Task: estimate the rev-vdW-DF2//r2SCAN+rVV10 result for the reaction La(acac)2* + F* + Sn(acac)2(g) → La(acac)3* + SnF(acac)(g) at a top La atom (originally bonded to 9 F) on LaF₃(0001) (1.33 nm² surface cell) (remark: not checked against measurements; a state may be metastable).
Answer: reaction energy of ligand uptake 0.31 eV

Task: estimate the r2SCAN+rVV10 result for the reaction Hf(acac)* + F* + Hacac(g) → Hf(acac)2* + HF(g) at a top Hf atom (originally bonded to 5 F and 1 O) on amorphous HfO₂ with 6.7 F/nm² (1.19 nm² surface cell) (remark: not checked against measurements; a state may be metastable; crowded by its periodic images; one patch of a glass that a learned potential made; the surface is metastable, as it has a lower form).
Answer: reaction energy of ligand uptake -0.12 eV